trigonal Hg3Mg6S5SeTe3 (P31m)
functional: B3PW91
remark: doubtful: it includes the strain energy of another functional's geometry
HgMg2Se2Te–HgMg2S2Te mixing energy (P3m1 endmembers as reference): -1.585 meV/atom